AsCl3Hg3 (#6) / DFT-PBEsol / energy of formation -0.44 eV per atom
titanium hafnium tantalum silicide (TiHf2TaSi4) (#47) / DFT-r2SCAN / energy of formation -0.39 eV per atom
lanthanum copper zirconium sulfide (La3CuZrS7) (#173) / DFT-PBEsol / energy of formation -1.82 eV per atom
tantalum molybdenum selenide (Ta4MoSe10) (#8) / DFT-r2SCAN (remark: doubtful: it includes the strain energy of another functional's geometry) / energy of formation -0.89 eV per atom